Simulation summary

When the surface reaction MoHF<sub>5</sub>_ads → MoF<sub>5</sub>_ads + H_ads on single-crystal Mo(110) is calculated with harmonic transition-state theory on RPBE//rev-vdW-DF2 (remark: the barrier may be too low, as DFT didn't follow the whole path), the 200 °C forward rate constant, log10(k/s⁻¹) is 8.1, the 300 °C forward rate constant, log10(k/s⁻¹) is 9.0, the 400 °C forward rate constant, log10(k/s⁻¹) is 9.7 and the log10 of the backward rate constant in site⁻¹ s⁻¹ at 300 °C and unit coverages is 0.8. When the surface dissociation step SiHSiH(ad) → 2 SiH(ad) on ruthenium(10-11) is calculated with harmonic transition-state theory on RPBE//rev-vdW-DF2 (remark: an adsorbate has partly split), the 200 °C forward rate constant, log10(k/s⁻¹) is 5.0, the 300 °C forward rate constant, log10(k/s⁻¹) is 6.4 and the 400 °C forward rate constant, log10(k/s⁻¹) is 7.3.